compound; symmetry; method; transverse speed of sound in a polycrystal [km/s]; elastic Debye temperature [K]
LuScTl2Se4; P2/m; PBEsol; 1.935; 216.2
monoclinic PdPt3Si4; Cc; PET-OMat-S (machine-learned potential); 2.394; 322.3